First-principles data

compound & symmetry & theory & result \\
\hline
AcFePoO6 & P-31c & r²SCAN+U shifted to the HSE06 gap & computed energy difference ΔE (absorption onset minus band gap) 0.33 eV; direct absorption edge (α = 10 μm⁻¹) 3.88 eV; direct contribution to the absorption coefficient at 589 nm 0.00 per μm; theoretical maximum power conversion efficiency of a 0.5 μm thick solar cell from direct absorption 4.9 % \\
Sr₅Pd₂Ag & I4/mcm & r2SCAN & real part ε1 of the complex permittivity for 633 nm light -6.0; dielectric loss factor ε″ at 633 nm wavelength 11 \\
CaYAg₂ & P4/mmm & r2SCAN & mean atoms-in-molecules (AIM) charge on Ca 1.34 e; mean atoms-in-molecules (AIM) charge on Y 1.60 e; mean atoms-in-molecules (AIM) charge on Ag -1.47 e \\
C₆H₁₀Cl₄CuN₈ & P2₁/c & r²SCAN+rVV10 & electron effective mass along c 5.0 m0; b-axis electron effective mass 6.9 m0 \\
Cr₂P₃TeO₁₂ & Cc & r²SCAN+U & average volume per atom 13 A^3/atom \\
C₈H₁₆N₄S₂ & C2/c & r²SCAN+rVV10 & 2p orbital population per C atom (occupied states) 2.8; barycentre of the filled part of the C 2p band referenced to the valence band edge Ev -5.80 eV; 1s orbital population per H atom (occupied states) 0.7; barycentre of the filled part of the H 1s band referenced to the valence band edge Ev -6.38 eV; 2p orbital population per N atom (occupied states) 3.7; barycentre of the filled part of the N 2p band referenced to the valence band edge Ev -5.74 eV \\
Li2CaCrO4 & I-42m & r²SCAN+U & splitting between the top valence band and the next same-spin band 0.08 eV \\
BaMg4AgZn2 & R-3m & r2SCAN & 5p orbital population per Ba atom (occupied states) 6.0; occupied Ba 5p band center relative to the Fermi level -14.11 eV; 4d orbital population per Ag atom (occupied states) 9.9; occupied Ag 4d band center relative to the Fermi level -5.53 eV; 3d orbital population per Zn atom (occupied states) 10; occupied Zn 3d band center relative to the Fermi level -7.31 eV \\
SnBiP2 & R-3m & r2SCAN & total DOS at the Fermi energy calculated with SOC 0.52 per eV per atom \\
Rb3CdZn2F9 & P-3m1 & r2SCAN & electron effective mass for density of states calculations 0.45 m0; effective density of states for electrons at T = 300 K 7.7e+18 per cm³; E_CB2 − E_CB1 2.94 eV; effective mass of holes 1.3 m0; hole DOS mass mdh 8.0 m0; Nv at 300 K 5.6e+20 per cm³ \\
V₂WRu₉ & R3m & r2SCAN & interband imaginary permittivity ε″ at 3 eV 33; interband imaginary permittivity ε″ at 5 eV 10 \\
AgTaMoO₆ & P3̄1c & r2SCAN & shear modulus 28.2 GPa; modulus of elasticity in tension 76.1 GPa; Poisson's ratio 0.35; mass per unit volume 6.83 g/cc; modulus of hydrostatic compression 63.2 GPa; universal anisotropy index A^U 2.8 \\
LaCe₂I₆ & P1̄ & r²SCAN+rVV10 & energy above hull (E_hull) 37 meV per atom; cohesive energy of the solid 3.95 eV atom⁻¹; mass per unit volume 5.37 g/cc; formation energy with SOC -1.532 eV atom⁻¹ \\
BiGaV₂S₆ & P2₁/m & r²SCAN+rVV10 & energy above hull (E_hull) 38 meV per atom; cohesive energy of the solid 4.31 eV atom⁻¹; mass per unit volume 4.65 g/cc; formation energy with SOC -0.890 eV atom⁻¹ \\
Sr2AlRuO6 & Fm-3m & r²SCAN shifted to the HSE06 gap & direct contribution to the absorption coefficient at 589 nm 0.017 per μm; theoretical maximum power conversion efficiency of a 0.5 μm thick solar cell from direct absorption 8.9 % \\
Ca₃Ge₂N₂ & P2₁/m & r2SCAN & dip position in the reflection spectrum 430 nm; reflectance at the dip minimum 29 % \\
TlLaOSe & C2/m & r²SCAN+rVV10 & energy above hull (E_hull) 29 meV per atom; cohesive energy of the solid 5.31 eV atom⁻¹; mass per unit volume 7.61 g/cc; formation energy with SOC -2.247 eV atom⁻¹ \\
Na3AsBr6 & P21/c & HSE06 & computed bandgap energy 3.7 eV \\
Sr₅Si₂P₆ & Pbam & r²SCAN+rVV10 & computed bandgap energy 0.5 eV \\
Sc₅Al₃C₄ & P4/mbm & r2SCAN & average volume per atom 15 A^3/atom \\
Li₂CdSn & Fm3̄m & r2SCAN & CIELAB lightness 90; a* coordinate in CIELAB color space -1; CIELAB b* 0.00; chroma C* 1 \\
CsGd(CO₃)₂ & P1̄ & r2SCAN & incompressibility 50 GPa \\
ThMgIr₄ & F4̄3m & r2SCAN & Th 6d PDOS at EF (states/eV/Th atom) 0.41; Th 5f PDOS at EF (states/eV/Th atom) 0.13; Ir 5d PDOS at EF (states/eV/Ir atom) 0.70 \\
Sc3Au2Zn & P4/mmm & r2SCAN & C11 140 GPa; C12 85.2 GPa; C13 83.2 GPa; C33 136 GPa; C44 59.1 GPa; C66 63.5 GPa \\